Task: estimate the HISS result for a neutral selenium monovacancy in K2HgSnSe4 (I-42m) (32-site supercell).
Answer: calculated largest Eg near the Fermi energy 2.322 eV and calculated HOMO-LUMO energy gap ΔEHL 2.322 eV
Measurements on undoped K2HgSnSe4 (tetragonal) find a band gap of 2.01 eV.